Simulation summary

Q: What does rev-vdW-DF2 give for WMoS3Se (P3m1) (+3.6% uniaxial strain along [0001])?
A: The energy relative to the unstrained structure is 2.465 meV atom⁻¹ and the uniaxial stress (tension positive) is 1.293 GPa.

Task: estimate the PET-MAD-S 1.6 (machine-learned potential) result for ordered SnPtS3.5Te0.5 (Cm) (+3.6% shear strain between [001] and [010]).
Answer: energy relative to the unstrained structure 1.974 meV atom⁻¹ and tangential stress 0.749 GPa

Q: What does MEAM (force field) give for intermetallic MnNi7 (Fm-3m) (-2.25% biaxial strain in the (001) plane, other dimensions held)?
A: The energy relative to the unstrained structure is 14.95 meV atom⁻¹ and the avg. in-plane stress (+ = tension) is -10.16 GPa.

Q: What does PET-OMat-S (machine-learned potential) give for Mg3Zn3S2Te3Se (Cm) (+2% uniaxial strain along [010])?
A: The energy relative to the unstrained structure is 1.814 meV atom⁻¹ and the uniaxial stress (tension positive) is 1.078 GPa.

Task: estimate the SevenNet-l3i5+D3(BJ) (machine-learned potential) result for InBN2 (P-4m2) (+1.5% uniaxial strain along [001]).
Answer: energy relative to the unstrained structure 1.896 meV atom⁻¹ and uniaxial stress (tension positive) 4.054 GPa

Task: estimate the HSE06 result for ordered ScTe0.5S0.5 (R3m) (-2% biaxial strain in the (11-20) plane).
Answer: energy relative to the unstrained structure 10.05 meV atom⁻¹ and avg. in-plane stress (+ = tension) -3.929 GPa

Task: estimate the PET-OMat-S+D3(BJ) (machine-learned potential) result for ceria (CeO2) (Fm-3m) (+1.5% biaxial strain in the (111) plane).
Answer: energy relative to the unstrained structure 4.055 meV atom⁻¹ and avg. in-plane stress (+ = tension) 3.148 GPa

Task: estimate the MACE-MPA-0+D3(BJ) (machine-learned potential) result for ordered In0.5Ga2.5BSb4 (R3m) (-1% uniaxial strain along [11-20]).
Answer: energy relative to the unstrained structure 0.505 meV atom⁻¹ and uniaxial stress (tension positive) -0.601 GPa

Q: What does SevenNet-l3i5 (machine-learned potential) give for ZrWCoSi2 (I-4m2) (+3% biaxial strain in the (110) plane)?
A: The energy relative to the unstrained structure is 23.84 meV atom⁻¹ and the avg. in-plane stress (+ = tension) is 8.045 GPa.

Task: estimate the LDA result for CsCu2BiCl6 (cesium copper bismuth chloride) (R-3) (-2% uniaxial strain along [0001]).
Answer: energy relative to the unstrained structure 0.419 meV atom⁻¹ and uniaxial stress (tension positive) -0.210 GPa

Q: What does r²SCAN give for FrTl2NbS4 (francium thallium niobium sulfide) (I-42m) (-0.8% uniaxial strain along [110])?
A: The energy relative to the unstrained structure is 0.024 meV atom⁻¹ and the uniaxial stress (tension positive) is -0.030 GPa.

Task: estimate the PBEsol result for InAl4N5 (Imm2) (-3% biaxial strain in the (001) plane, other dimensions held).
Answer: energy relative to the unstrained structure 28.52 meV atom⁻¹ and avg. in-plane stress (+ = tension) -14.09 GPa

Q: What does GAM give for ordered In0.25Ga0.75P0.25Sb0.75 (P3m1) (+1% uniaxial strain along [0001])?
A: The energy relative to the unstrained structure is 0.735 meV atom⁻¹ and the uniaxial stress (tension positive) is 0.894 GPa.

Q: What does MS2 give for GaTaO4 (gallium tantalate) (Cmmm) (+2% uniaxial strain along [010])?
A: The energy relative to the unstrained structure is 2.945 meV atom⁻¹ and the uniaxial stress (tension positive) is 3.724 GPa.

Q: What does LDA give for BeSe (beryllium selenide) (P4/nmm) (+1% uniaxial strain along [100])?
A: The energy relative to the unstrained structure is 0.640 meV atom⁻¹ and the uniaxial stress (tension positive) is 1.260 GPa.

Q: What does LAK give for AlGe2Sb (I-42d) (+1.6% biaxial strain in the (001) plane)?
A: The energy relative to the unstrained structure is 4.360 meV atom⁻¹ and the avg. in-plane stress (+ = tension) is 1.537 GPa.